Q: What does HSE06 on r²SCAN geometries give for a Ga atom (bonded to 5 O at 1.88 to 2.02 Å) in a-InGaZnO$_{4}$ obtained at a quenching rate of 270 K ps⁻¹ (defect-free, melt-quenched sample 4) (remark: such values missed their lab check; a learned potential made the glass)?
A: The nuclear quadrupole coupling constant C_Q of ⁷¹Ga is -17.6 MHz.

Task: estimate the DFT (r2SCAN) result for a Ga atom (bonded to 4 O; 3.66 Å from the defect) at an O vacancy holding two H (charge 0; as two H on metals; the missing O was bonded to 1 In and 2 Ga; nearest metals Ga at 1.9 Å, Ga at 2.0 Å, In at 2.2 Å, In at 3.2 Å and Ga at 3.2 Å) in amorphous In-Ga oxide (In:Ga = 1:1) (remark: such values missed their lab check; a learned potential made the glass).
Answer: nuclear quadrupole coupling constant C_Q of ⁷¹Ga -9.0 MHz and EFG asymmetry parameter η 0.74

Q: What does DFT (r2SCAN) give for a Ga atom (neighbours O at 1.81, 1.84 and 1.85 Å; H at 1.63 Å; nearest metal Zn at 2.79 Å; 1.63 Å from the defect) at an O vacancy holding one H (charge +1; as H on metal; the missing O was bonded to 1 In, 1 Ga and 1 Zn; nearest metals Ga at 1.8 Å, In at 2.1 Å, Zn at 2.4 Å, In at 3.2 Å and Zn at 3.3 Å) in a-In–Ga–Zn–O with cation ratio In:Ga:Zn = 4:2:3 (remark: such values missed their lab check; a learned potential made the glass)?
A: The nuclear quadrupole coupling constant C_Q of ⁷¹Ga is -11.3 MHz and the EFG asymmetry parameter η is 0.40.

Task: estimate the LAK on r²SCAN geometries result for a Ga atom (bonded to 5 O; to 4 O without the defect; 3.09 Å from the defect) at an O vacancy (charge +2; the missing O was bonded to 3 Ga; nearest metals Ga at 1.9 Å, Ga at 2.1 Å, Ga at 2.3 Å, Ga at 3.0 Å and Ga at 3.1 Å) in glassy Ga$_{2}$O$_{3}$ (remark: such values missed their lab check; a learned potential made the glass; includes a lasting rearrangement of the glass; the sign means little, as η is near 1).
Answer: nuclear quadrupole coupling constant C_Q of ⁷¹Ga -13.2 MHz

Task: estimate the HSE06 on r²SCAN geometries result for a Ga atom (bonded to 4 O at 1.80 to 1.85 Å) (the higher in coupling of 2 such) in a-In–Ga–Zn–O with cation ratio In:Ga:Zn = 1:2:1 (defect-free, melt-quenched sample 3) (remark: such values missed their lab check; a learned potential made the glass).
Answer: nuclear quadrupole coupling constant C_Q of ⁷¹Ga -10.4 MHz

Task: estimate the DFT (r2SCAN) result for a Ga atom (bonded to 6 O; 3.90 Å from the defect) at an O vacancy holding two H (charge 0; as two H on metals; the missing O was bonded to 3 In and 1 Zn; nearest metals In at 2.1 Å, In at 2.1 Å, In at 2.1 Å, In at 3.3 Å and In at 3.8 Å) in amorphous In-Ga-Zn oxide (In:Ga:Zn = 4:1:1) (remark: such values missed their lab check; a learned potential made the glass; includes a lasting rearrangement of the glass).
Answer: nuclear quadrupole coupling constant C_Q of ⁷¹Ga -22.4 MHz and EFG asymmetry parameter η 0.66

Q: What does DFT (r2SCAN) give for a Ga atom (bonded to 4 O; 3.84 Å from the defect) at interstitial H (charge -1; as H on metal; nearest metals In at 1.8 Å, In at 2.2 Å, Ga at 2.6 Å, In at 2.8 Å and In at 3.4 Å) in amorphous In-Ga-Zn oxide (In:Ga:Zn = 3:1:1) (remark: such values missed their lab check; a learned potential made the glass; usually not the lowest form at this charge; includes a lasting rearrangement of the glass)?
A: The nuclear quadrupole coupling constant C_Q of ⁷¹Ga is 19.4 MHz and the EFG asymmetry parameter η is 0.56.

Q: What does DFT (r2SCAN) give for a Ga atom (bonded to 5 O; 2.85 Å from the defect) at an O vacancy holding two H (charge 0; as two H on metals; the missing O was bonded to 3 Ga; nearest metals Ga at 2.0 Å, Ga at 2.0 Å, Ga at 2.5 Å, Ga at 3.2 Å and Ga at 3.6 Å) in In-Ga-O in the amorphous phase (In:Ga at. ratio 1:5) (remark: such values missed their lab check; a learned potential made the glass; the sign means little, as η is near 1)?
A: The nuclear quadrupole coupling constant C_Q of ⁷¹Ga is 17.7 MHz and the EFG asymmetry parameter η is 0.99.